{"formula": "Si dangling bond backed by three C near the nitrided SiO2/4H-SiC interface on the polar faces", "case": "0.7 Å into the 4H-SiC from interface 1, the Si face, (0001), of 4H-SiC against nitrided SiO2, total charge 0, reaction: Si• + H2O → Si-OH + H", "xc": "r²SCAN", "remark": "one path at one site in one model; the bonds that change differ from those named; only H's modes are counted; not checked against measurements", "ΔZPE of the forward barrier for H [eV]": -0.228, "ΔZPE of the forward barrier for D [eV]": -0.161, "change in reverse barrier height due to zero-point energy, H case [eV]": 0.023, "zero-point contribution to the barrier of the back reaction with deuterium [eV]": 0.016, "change in reaction energy due to zero-point energy, for hydrogen [eV]": -0.251, "reaction-energy shift from zero-point motion for ²H [eV]": -0.177}
{"formula": "zincblende gallium arsenide", "sg": "F-43m", "case": "complex of a silicon-on-arsenic substitution and hydrogen in an interstitial position, charge 0, nearly C3v symmetry, local vibrational mode: the 3rd highest of 6, mainly a stretch of Ga-Si", "xc": "r²SCAN", "harmonic frequency [1/cm]": 410, "vibrational wavenumber in the harmonic approximation using a cell with 64 sites and a single k point [1/cm]": 413, "harmonic wavenumber with deuterium substituted for the hydrogen atom of the defect [1/cm]": 408, "ω_harm (defect ²⁸Si → ³⁰Si) [1/cm]": 399}
{"formula": "fluorinated α-Al2O3(0001), with 15.3 bridging F per nm²", "case": "recoil ejection of O from the surface, O knocked outward at 0° to the surface normal, starting 2.07 Å below the highest atom, 4 O-Al bonds to the substrate, 1.37 nm² supercell at 0 K", "xc": "r2SCAN+rVV10 on r2SCAN geometries", "remark": "not checked against measurements", "energy required to fully detach neutral O without re-optimisation of any atomic positions [eV]": 10.53}
{"formula": "interstitially incorporated Na in amorphous TiO2", "case": "E_F at midgap", "xc": "DD-PBE0 on r2SCAN geometries", "remark": "not checked against measurements; a learned potential made the glass", "thermodynamically stable charge state [e]": 1}